[RPBE ΔSCF on r²SCAN+rVV10 geometries] bare C54-TiSi2(001), surface Ti atom (bonded to 8 Si, and to F of the adsorbate; 0.1 Å above the adsorbate-free surface's top heavy atom; one of 3 alike) beside reacted SF6 (split into F3S (on Si) and 3 × F (on Ti)), coverage 0.64 per nm² (remark: its lab check passed, but had no case like this; the thin slab distorts; the surface is metastable, as it has a lower form; its calibration, in a metal, may not carry over; other products may be lower): core-level Ti 2p3/2 binding energy (from the Fermi level, calibrated to one measured line) = 454.43 eV